Calculated properties

Task: estimate the transition-state theory on rev-vdW-DF2//r2SCAN+rVV10 result for bis(ethylcyclopentadienyl)ruthenium adsorbed on a full inhibitor layer of bis(dimethylamino)dimethylsilane (bound by SiMe2(NMe2)2 + H* → SiC4H12N* + C2H7N; 2.0 per nm²), less one molecule per cell, on amorphous MoO3 with 4.1 OH per nm² (a model of molybdenum's native oxide) (1.46 nm² cell) (remark: not checked against measurements; one patch of a glass that a learned potential made; the adsorbed precursor is ionized, so this holds only at about one per cell; with estimated vibrations).
Answer: Arrhenius activation energy of molecular desorption (250 °C) 0.76 eV, log10 of the rate constant of molecular desorption in s⁻¹ (150 °C) 9.2, log10 of the rate constant of molecular desorption in s⁻¹ (250 °C) 11.0 and log10 of the rate constant of molecular desorption in s⁻¹ (350 °C) 12.1

Q: What does transition-state theory on rev-vdW-DF2//r2SCAN+rVV10 give for Mo(CO)6 adsorbed on a full inhibitor layer of (dimethylamino)dimethyl(octyl)silane (bound by SiMe2(nOct)(NMe2) → SiC12H28N* + ½ H2; 1.1 per nm²) on TiN(100) (clean surface) (in-plane cell area 1.78 nm²) (remark: not checked against measurements; with estimated vibrations)?
A: The Arrhenius activation energy of molecular desorption (250 °C) is 0.72 eV, the log10 of the rate constant of molecular desorption in s⁻¹ (150 °C) is 10.3, the log10 of the rate constant of molecular desorption in s⁻¹ (250 °C) is 11.9 and the log10 of the rate constant of molecular desorption in s⁻¹ (350 °C) is 13.0.